When Mn14FeCo in No. 123 is calculated with MACE-MPA-0 (machine-learned potential), the enthalpy of formation is -0.02 eV atom⁻¹.
We ran GGA-PBEsol on Mn6BGe2 in No. 189 and found that its enthalpy of formation is -0.20 eV atom⁻¹.